Relaxed structures from a DFT study of one triplet O2 molecule in amorphous MgAl2O4

They can include metastable forms, forms that only their symmetry keeps from distorting, and reference structures, such as a clean host or a free molecule. Many lattices were held, and may come from another functional. Learned potentials proposed many of the starting structures, and made any amorphous part.

A cell of the film (30 Al, 15 Mg and 60 O atoms), relaxed in r2SCAN+rVV10:
105
Lattice="10.4466 0.2226 -0.0944 0.2246 10.2154 -0.1457 -0.094 -0.1439 10.696" pbc="T T T"
O 5.98 5.36 0.008
O 1.711 8.68 0.038
Mg 2.893 6.956 0.17
O 0.085 0.77 0.309
O 10.147 6.139 0.47
Mg 2.313 0.284 0.583
Al 5.811 3.778 0.723
O 4.744 7.793 0.748
Al 3.199 3.455 0.864
O 7.617 7.407 0.9
Mg 8.21 9.243 0.859
Mg 0.476 4.247 1.087
Al 6.055 6.744 1.115
O 5.582 0.971 1.335
O 3.047 1.799 1.62
Al 9.065 6.817 1.649
Al 9.87 1.578 1.749
O 7.129 3.179 1.727
O 9.685 3.304 1.764
O 8.33 0.71 1.965
O 4.629 3.954 2.027
Mg 1.295 8.392 2.031
O 2.608 6.903 2.151
O 9.728 8.356 2.157
O 2.93 9.64 2.215
O 2.016 4.128 2.263
Al 6.844 1.544 2.411
Al 4.144 0.558 2.541
Mg 4.173 8.076 2.725
Al 8.391 3.883 2.869
O 8.674 5.651 2.892
O 5.825 6.442 2.875
O 5.416 9.5 3.105
Al 2.489 5.527 3.167
O 0.505 1.149 3.29
Mg 2.105 2.531 3.4
Al 5.203 4.829 3.395
O 6.787 4.471 4.025
Al 7.378 6.289 4.048
O 7.853 7.995 4.026
Al 9.513 8.641 4.021
O 0.843 8.738 4.015
O 6.332 1.51 4.097
Mg 2.229 10.083 4.057
O 3.475 1.293 4.185
O 8.796 2.793 4.213
O 1.174 5.955 4.235
O 3.797 5.176 4.345
Mg 6.859 9.657 4.404
Al 9.816 1.439 4.609
O 3.133 8.359 4.76
O 9.044 10.218 4.81
Al 1.533 7.504 5.103
Al 4.892 1.433 5.252
O 1.807 3.361 5.334
Mg 7.177 3.109 5.398
Al 1.209 4.961 5.687
O 10.119 7.816 5.697
O 7.709 6.028 5.814
O 5.435 10.045 5.846
O 0.609 0.919 6.003
Al 4.355 8.655 5.981
O 5.318 2.904 6.093
O 5.208 7.149 6.115
O 10.099 5.056 6.276
Mg 4.201 5.326 6.371
O 2.153 6.369 6.509
Mg 10.168 9.749 6.586
Al 1.653 2.215 6.659
Al 9.185 6.591 6.652
O 8.293 2.974 6.997
Al 6.595 6.648 7.039
O 3.166 1.566 7.316
O 3.262 8.874 7.386
O 7.802 7.871 7.532
Al 9.539 4.05 7.724
Mg 4.796 2.757 7.96
O 0.802 3.065 7.994
O 3.635 4.356 8.023
O 5.883 5.465 8.041
Al 2.227 7.358 8.077
O 0.75 8.448 8.056
O 8.739 0.258 8.222
Al 2.885 0.192 8.34
Al 8.028 1.91 8.372
O 9.208 5.786 8.364
Al 8.059 9.093 8.735
O 6.367 1.713 8.856
O 3.793 7.016 9.029
O 1.313 0.522 9.069
Mg 2.034 4.352 9.096
O 1.322 6.199 9.204
O 9.237 2.868 9.289
Al 4.58 5.358 9.274
Al 0.412 1.972 9.646
Al 10.093 6.732 9.568
Al 0.468 9.314 9.623
O 3.904 0.069 9.79
Mg 4.942 8.48 9.752
O 9.383 8.469 9.845
O 6.744 9.494 9.851
Al 5.434 0.967 10.222
O 4.657 2.685 10.352
O 1.478 3.059 10.527
O 3.289 4.891 10.587

A cell of the film with one added O2 (30 Al, 15 Mg and 62 O atoms, net moment 2 μB), relaxed in r2SCAN+rVV10:
107
Lattice="10.2753 0.0118 -0.1929 0.0118 10.4758 -0.1255 -0.1924 -0.1262 10.6715" pbc="T T T"
Mg 6.144 0.305 0.018
O 3.056 1.424 0.013
Mg 9.877 3.873 0.149
Al 5.649 7.703 0.145
O 1.697 3.55 0.187
O 8 4.61 0.174
O 10.067 1.659 0.388
O 7.151 1.992 0.525
O 4.002 7.865 0.621
Al 1.902 5.264 0.697
O 9.655 8.421 0.713
Al 6.645 3.641 0.799
O 1.778 7.057 0.788
Mg 3.362 10.06 0.813
Al 8.143 9.156 1.204
O 6.885 7.857 1.434
Al 2.289 2.303 1.492
O 5.17 10.328 1.469
O 0.305 5.229 1.697
O 1.959 0.46 2.04
O 2.987 5.253 2.111
Al 3.32 7.046 2.073
Mg 0.353 7.253 2.085
Mg 10.211 1.127 2.318
O 3.757 2.775 2.306
O 7.874 10.344 2.404
O 6.34 4.212 2.49
O 1.005 2.788 2.762
Al 4.419 4.364 2.884
O 4.837 6.473 2.917
O 2.286 8.164 3.032
Al 6.141 0.033 3.058
Al 6.243 7.457 3.108
O 8.494 2.229 3.242
Al 0.582 4.414 3.225
Al 1.908 9.878 3.319
Al 7.504 4.659 3.811
O 10.17 7.315 3.756
O 0.253 10.247 3.771
O 9.296 4.578 3.948
O 6.017 8.986 3.887
O 5.659 1.392 4.051
Mg 3.639 1.836 4.076
O 7.382 6.46 4.103
O 8.425 1.72 4.367
O 3.05 0.018 4.574
O 4.33 3.752 4.601
O 1.454 5.085 4.679
Mg 1.717 7.227 4.781
Al 8.895 7.087 4.872
Al 10.021 9.608 5.103
O 6.857 4.022 5.304
Al 5.762 2.586 5.352
O 8.535 8.704 5.433
O 3.476 7.74 5.589
Mg 6.549 8.996 5.744
Al 0.049 4.671 5.782
O 1.927 2.432 5.935
Mg 2.948 4.337 5.934
Al 3.218 9.523 5.886
O 1.2 8.807 5.959
O 9.559 3.286 6.288
O 9.499 6.139 6.302
O 9.774 0.51 6.372
O 6.89 1.692 6.548
O 4.464 1.932 6.526
Mg 6.274 5.394 6.568
Al 0.4 2.009 6.734
O 4.873 9.745 6.666
Al 4.222 7.086 6.999
O 6.056 7.372 7.002
O 4.336 5.341 7.067
Al 2.871 1.813 7.317
O 1.34 4.851 7.277
Al 5.642 0.779 7.356
Mg 7.974 3.084 7.377
O 2.591 0.039 7.502
O 7.219 9.789 7.569
Al 8.711 0.21 7.767
Mg 1.317 8.998 7.926
O 7.216 4.693 8.061
Al 0.104 5.887 8.086
O 3.266 7.735 8.312
O 1.073 2.083 8.381
Al 6.751 8.284 8.385
O 3.262 3.135 8.552
O 8.447 1.663 8.707
Mg 3.904 9.613 8.66
O 9.918 9.789 8.659
O 0.565 7.369 8.932
Al 1.545 3.848 8.973
O 5.008 0.942 9.065
Mg 4.352 4.91 9.081
O 8.091 7.299 9.108
O -0.153 4.669 9.318
Al 7.392 5.574 9.521
Al 9.522 8.316 9.62
O 5.566 8.841 9.578
O 2.527 5.46 9.724
O 5.749 6.171 9.843
Mg 1.039 0.689 9.897
Al 4.073 2.257 9.876
Al 2.356 7.402 9.896
O 2.169 9.315 9.866
O 7.818 9.943 10.344
Al 8.329 1.171 10.379
O 4.98 3.592 10.508

A cell of the film with one added O2 (30 Al, 15 Mg and 62 O atoms, net moment 2 μB), relaxed in r2SCAN+rVV10:
107
Lattice="10.2753 0.0118 -0.1929 0.0118 10.4758 -0.1255 -0.1924 -0.1262 10.6715" pbc="T T T"
O 3.035 1.405 -0.071
O 8.014 4.695 0.093
O 1.656 3.514 0.206
Mg 9.849 4.06 0.221
Al 5.758 7.705 0.184
O 7.406 2.007 0.421
O 0.056 1.513 0.665
Al 6.757 3.628 0.736
O 4.119 7.889 0.696
O 9.736 8.314 0.748
Al 2.046 5.157 0.794
Mg 3.526 10.009 0.762
O 1.905 6.962 0.872
Al 1.806 1.985 1.287
Al 8.284 9.142 1.254
O 5.387 10.337 1.357
O 6.966 7.891 1.529
O 0.443 5.17 1.837
O 4.921 2.118 1.873
O 2.176 0.338 1.997
O 3.315 5.177 2.018
Al 3.375 7.05 2.086
O 3.766 2.537 2.214
Mg 0.443 7.207 2.181
O 6.402 4.284 2.425
O 8.043 10.439 2.381
Mg 9.613 1.267 2.64
O 9.01 3.133 2.822
O 1.322 2.693 2.922
Al 6.294 0.087 2.999
Al 4.72 4.753 3.046
O 4.871 6.587 3.078
O 2.309 8.124 3.072
Al 6.313 7.542 3.243
Al 0.304 4.17 3.295
Al 1.919 9.875 3.284
Al 7.789 4.117 3.679
O 0.288 10.332 3.744
O 5.935 1.526 3.873
O 10.15 7.626 3.851
O 6.073 9.136 3.876
Mg 2.863 2.06 4.154
O 9.222 5.137 4.184
O 4.243 3.716 4.448
O 7.169 6.685 4.518
O 3.016 0.086 4.582
O 1.417 5.038 4.673
Mg 1.743 7.218 4.803
Al 8.889 6.979 4.908
Al 10.069 9.456 4.989
O 6.835 3.944 5.148
Al 5.706 2.552 5.27
O 3.528 7.721 5.578
O 8.604 8.671 5.586
Mg 6.614 8.893 5.733
O 1.946 2.446 5.899
Mg 2.957 4.393 5.93
Al 0.085 4.789 5.876
O 1.32 8.835 5.94
Al 3.211 9.523 5.857
O 9.818 0.494 6.242
O 9.576 3.31 6.157
Mg 6.438 5.499 6.302
O 6.894 1.672 6.474
O 4.466 1.916 6.479
O 9.611 6.25 6.452
O 4.871 9.726 6.646
Al 0.385 2.006 6.659
O 4.425 5.311 6.961
Al 4.282 7.054 6.98
O 6.072 7.386 7.06
Al 5.675 0.75 7.306
Al 2.884 1.814 7.297
Mg 7.987 3.061 7.304
O 1.387 4.861 7.32
O 2.6 0.044 7.577
Al 8.784 0.138 7.637
O 7.217 9.829 7.593
O 7.248 4.732 7.918
Mg 1.395 8.833 7.892
Al 0.165 5.904 8.181
O 1.103 2.105 8.294
O 3.304 7.651 8.308
Al 6.807 8.292 8.381
O 3.291 3.125 8.53
O 8.609 1.604 8.629
Mg 3.986 9.549 8.624
O 10.012 9.735 8.561
O 5.058 0.92 9.03
Al 1.561 3.826 8.992
Mg 4.42 4.884 9.018
O 0.636 7.346 9.06
O 8.139 7.311 9.095
O -0.137 4.637 9.326
Al 7.401 5.593 9.401
Mg 1.262 0.525 9.569
O 5.662 8.846 9.61
Al 9.54 8.356 9.652
Al 4.102 2.218 9.828
O 2.584 5.395 9.759
O 5.778 6.179 9.838
Al 2.405 7.335 9.93
O 2.286 9.236 9.857
Al 8.609 1.137 10.322
O 8.046 9.896 10.344
O 5.083 3.517 10.435
Mg 6.166 0.2 10.546

A cell of the film with one added O2 (30 Al, 15 Mg and 62 O atoms, net moment 2 μB), relaxed in r2SCAN+rVV10:
107
Lattice="10.2753 0.0118 -0.1929 0.0118 10.4758 -0.1255 -0.1924 -0.1262 10.6715" pbc="T T T"
Mg 6.179 0.288 -0.052
O 5.181 3.675 -0.11
O 3.045 1.464 0.066
Mg 9.884 3.862 0.129
O 8.058 4.593 0.093
O 1.686 3.554 0.238
O 10.12 1.558 0.26
O 7.183 1.986 0.346
O 3.873 8.058 0.349
Al 5.627 7.725 0.37
O 9.823 8.598 0.648
Al 1.918 5.276 0.71
O 1.768 7.06 0.724
Al 6.727 3.623 0.791
Mg 3.362 10.1 0.765
Al 8.3 9.333 1.092
O 7.196 8.015 1.336
O 5.229 10.346 1.443
Al 1.967 2.17 1.497
O 0.293 5.268 1.648
Al 3.322 7.21 1.859
O 1.852 0.38 1.963
Mg 0.358 7.284 2.023
O 3.02 5.427 2.147
O 5.089 7.109 2.135
Mg 9.839 1.025 2.329
O 7.988 0.136 2.381
O 6.799 3.993 2.469
O 0.478 2.725 2.585
O 3.101 2.739 2.708
Al 6.23 0.148 3.003
Al 6.526 7.619 2.955
O 2.305 8.171 2.965
Al 0.345 4.353 3.121
Al 1.842 9.861 3.252
Al 3.259 4.273 3.48
O 0.182 10.155 3.723
Al 7.553 4.621 3.841
O 6.289 9.095 3.836
O 4.827 5.635 3.886
O 7.515 6.468 3.944
O -0.012 7.174 3.902
O 5.613 1.431 4.015
O 9.32 4.556 4.064
Mg 3.571 1.704 4.342
O 1.616 4.816 4.408
O 3.008 10.374 4.422
Mg 1.771 7.218 4.687
Al 8.992 6.992 4.835
O 4.182 3.633 4.865
O 5.24 6.323 4.854
Al 10.032 9.556 5.088
Al 5.773 2.572 5.343
O 6.833 4.038 5.344
O 8.6 8.591 5.45
O 3.459 7.643 5.606
Al 0.21 4.568 5.745
Mg 6.59 8.917 5.741
O 1.225 8.755 5.9
Al 3.195 9.441 5.872
O 1.939 2.311 5.97
O 9.649 6.073 6.24
O 9.745 0.487 6.275
O 9.62 3.261 6.286
O 6.866 1.676 6.517
O 4.423 1.825 6.524
Mg 3.153 4.096 6.479
Mg 6.294 5.411 6.633
O 4.865 9.673 6.592
Al 0.393 1.945 6.754
Al 4.252 7.066 7.051
O 6.074 7.378 7.078
O 1.433 4.816 7.203
Al 5.643 0.698 7.319
Mg 7.975 3.112 7.293
O 4.419 5.339 7.284
Al 2.844 1.663 7.38
O 2.59 -0.074 7.477
O 7.17 9.797 7.535
Al 8.688 0.18 7.669
Mg 1.311 8.943 7.865
Al 0.167 5.824 8.041
O 7.297 4.732 8.069
O 3.205 7.739 8.256
O 1.127 2.002 8.388
O 3.273 3.106 8.516
Al 6.765 8.302 8.462
O 9.896 9.729 8.504
O 8.524 1.671 8.56
Mg 3.901 9.546 8.689
O 0.583 7.319 8.889
O 4.95 0.901 9.028
Al 1.573 3.786 9.032
O 8.132 7.31 9.112
O -0.077 4.596 9.257
Mg 4.42 4.969 9.274
Al 7.405 5.619 9.539
Al 9.567 8.321 9.556
O 5.58 8.83 9.634
O 2.54 5.418 9.734
Al 2.319 7.44 9.834
O 2.073 9.362 9.783
Mg 1.015 0.589 9.855
Al 4.08 2.241 9.89
O 5.792 6.217 9.978
Al 8.372 1.199 10.221
O 7.866 9.973 10.193

A cell of the film with one added O2 (30 Al, 15 Mg and 62 O atoms, net moment 2 μB), relaxed in r2SCAN+rVV10:
107
Lattice="10.2753 0.0118 -0.1929 0.0118 10.4758 -0.1255 -0.1924 -0.1262 10.6715" pbc="T T T"
Mg 6.223 0.298 -0.058
O 8.068 4.655 0.009
O 3.041 1.562 0.106
Mg 9.863 3.942 0.231
O 10.186 1.585 0.307
O 7.262 1.96 0.267
O 1.649 3.629 0.322
Al 5.627 7.732 0.399
O 3.892 8.106 0.41
Al 6.882 3.583 0.747
O 9.796 8.602 0.718
Al 1.879 5.355 0.779
O 1.769 7.134 0.761
Mg 3.38 10.185 0.79
Al 8.284 9.346 1.172
O 7.14 8.051 1.412
O 5.232 10.447 1.442
Al 1.853 2.203 1.537
O 0.248 5.371 1.726
Al 3.303 7.278 1.923
O 1.87 0.424 1.982
Mg 0.394 7.378 2.106
O 5.043 7.053 2.225
O 5.29 3.31 2.336
O 2.886 5.541 2.29
O 7.924 0.166 2.433
O 7.576 3.756 2.377
Mg 9.669 1.153 2.468
O 0.349 2.821 2.647
O 2.91 2.788 2.832
O 5.114 4.491 2.762
Al 6.167 0.194 3.045
Al 6.434 7.648 3.025
O 2.262 8.24 3
Al 0.273 4.451 3.199
Al 1.817 9.938 3.278
Al 3.197 4.34 3.55
O 0.156 10.235 3.75
Al 7.582 4.642 3.838
O 6.21 9.144 3.876
O -0.057 7.375 3.986
O 5.541 1.483 4.066
O 7.344 6.477 4.058
O 9.317 4.858 4.2
Mg 3.433 1.792 4.487
O 1.56 4.895 4.498
O 2.99 10.417 4.458
Mg 1.792 7.238 4.714
O 4.13 3.763 4.932
Al 8.951 6.932 4.873
Al 10.033 9.467 5.061
O 6.76 4.073 5.263
Al 5.709 2.625 5.395
O 3.553 7.64 5.546
O 8.566 8.566 5.493
Mg 6.582 8.944 5.763
Al 0.223 4.64 5.855
O 1.268 8.761 5.931
Al 3.189 9.441 5.881
O 1.933 2.337 5.998
O 9.768 0.45 6.266
O 9.617 3.267 6.255
O 9.668 6.14 6.35
O 6.83 1.758 6.559
O 4.392 1.869 6.558
Mg 3.143 4.156 6.553
Mg 6.301 5.443 6.581
O 4.858 9.703 6.63
Al 0.381 1.938 6.757
Al 4.259 7.104 7.042
O 6.082 7.4 7.052
Al 5.629 0.739 7.344
O 1.431 4.848 7.297
O 4.448 5.384 7.286
Al 2.822 1.699 7.431
Mg 8.008 3.119 7.351
O 2.587 -0.042 7.499
O 7.17 9.836 7.557
Al 8.723 0.156 7.659
Mg 1.317 8.973 7.896
O 7.319 4.78 8.007
Al 0.174 5.889 8.136
O 3.207 7.761 8.263
O 1.127 2.04 8.404
O 8.594 1.654 8.546
Al 6.759 8.322 8.457
O 3.27 3.157 8.564
O 9.92 9.762 8.55
Mg 3.913 9.575 8.697
O 0.594 7.38 8.972
O 4.943 0.924 9.052
Al 1.565 3.825 9.1
O 8.134 7.346 9.103
O -0.078 4.64 9.325
Mg 4.427 5.003 9.283
Al 7.397 5.667 9.48
Al 9.535 8.378 9.623
O 5.594 8.851 9.652
O 2.558 5.457 9.812
O 2.127 9.415 9.808
Mg 1.067 0.628 9.874
Al 4.11 2.281 9.918
Al 2.337 7.496 9.879
O 5.795 6.259 9.969
Al 8.474 1.163 10.206
O 7.923 9.947 10.233
O 5.117 3.568 10.504

A cell of the film (30 Al, 15 Mg and 60 O atoms), relaxed in r2SCAN+rVV10:
105
Lattice="10.2753 0.0118 -0.1929 0.0118 10.4758 -0.1255 -0.1924 -0.1262 10.6715" pbc="T T T"
O 5.197 3.672 -0.094
Mg 6.2 0.311 -0.037
O 3.022 1.482 0.074
O 8.071 4.618 0.128
Mg 9.89 3.895 0.152
O 10.178 1.556 0.262
O 1.68 3.583 0.262
O 7.233 2.008 0.379
Al 5.635 7.71 0.422
O 3.895 8.062 0.404
Al 1.93 5.298 0.742
O 1.786 7.077 0.749
O 9.806 8.586 0.684
Al 6.739 3.64 0.819
Mg 3.368 10.124 0.781
Al 8.283 9.324 1.136
O 7.164 8.02 1.419
Al 1.88 2.162 1.493
O 5.228 10.394 1.454
O 0.298 5.307 1.673
Al 3.33 7.223 1.916
O 1.832 0.374 1.971
Mg 0.386 7.319 2.069
O 3.023 5.446 2.203
O 5.062 7.049 2.245
O 7.974 0.138 2.417
Mg 9.8 1.026 2.378
O 6.769 4.05 2.488
O 0.364 2.758 2.584
O 2.987 2.721 2.746
Al 6.21 0.185 3.027
Al 6.45 7.642 3.04
O 2.27 8.18 2.99
Al 0.261 4.384 3.138
Al 1.842 9.881 3.274
Al 3.182 4.261 3.479
O 0.189 10.177 3.763
Al 7.472 4.682 3.878
O -0.052 7.227 3.949
O 6.248 9.147 3.879
O 5.587 1.488 4.016
O 9.249 4.676 4.086
O 7.346 6.511 4.137
Mg 3.547 1.74 4.381
O 1.547 4.822 4.414
O 3.024 10.385 4.432
Mg 1.784 7.217 4.711
O 4.212 3.799 4.805
Al 8.947 6.99 4.878
Al 10.053 9.532 5.113
Al 5.766 2.621 5.345
O 6.823 4.068 5.388
O 3.554 7.626 5.544
O 8.604 8.605 5.496
Al 0.188 4.604 5.762
Mg 6.602 8.947 5.77
O 1.266 8.746 5.923
Al 3.218 9.425 5.869
O 1.961 2.328 5.958
O 9.776 0.478 6.299
O 9.622 3.258 6.254
O 9.629 6.089 6.288
O 6.866 1.698 6.512
O 4.426 1.898 6.516
Mg 3.178 4.135 6.454
O 4.876 9.707 6.612
Al 0.41 1.953 6.736
Mg 6.343 5.444 6.667
Al 4.268 7.075 7.031
O 6.088 7.396 7.073
O 1.442 4.843 7.203
Al 5.643 0.74 7.325
Mg 7.988 3.117 7.305
O 4.459 5.355 7.271
Al 2.851 1.691 7.387
O 2.607 -0.052 7.481
O 7.182 9.815 7.567
Al 8.711 0.179 7.69
Mg 1.339 8.947 7.886
O 7.316 4.734 8.104
Al 0.184 5.845 8.065
O 3.224 7.744 8.25
O 1.137 2.026 8.377
O 3.281 3.128 8.536
Al 6.77 8.316 8.481
O 9.919 9.736 8.535
O 8.536 1.672 8.576
Mg 3.927 9.559 8.69
O 0.6 7.333 8.92
O 4.957 0.925 9.039
Al 1.583 3.802 9.049
O 8.135 7.323 9.134
O -0.069 4.605 9.264
Mg 4.437 4.97 9.276
Al 7.417 5.631 9.569
Al 9.574 8.329 9.589
O 5.592 8.832 9.668
Mg 1.045 0.592 9.837
O 2.559 5.434 9.758
O 2.114 9.366 9.792
Al 4.073 2.252 9.913
Al 2.351 7.449 9.859
O 5.8 6.218 10.011
Al 8.412 1.204 10.245
O 7.884 9.982 10.236
